Simulation summary

| Formula | Symmetry | Case | Functional | Result |
|---|---|---|---|---|
| cubic KSiTe | Fm-3 | - | r²SCAN+rVV10 | cell volume per atom 33.4 A^3/atom |
| tetragonal Cs3RbLi3Te3 | P4/nmm | - | r²SCAN+rVV10 | cell volume per atom 39.6 A^3/atom |
| InSnF5 | C2/c | - | HSEsol | calculated energy band gap 4.27 eV |
| AcHfN2 | R-3m | (10-14) surface | DFT (r2SCAN) | surface energy σ 0.91 J/m2 |